Simulation summary

* Σ57 (227)[1-10] symmetric tilt grain boundary in fcc Rh: r2SCAN (remark: not checked against measurements; the cut leaves faces that lie above the crystal's plain ones) separation energy 4.62 J/m^2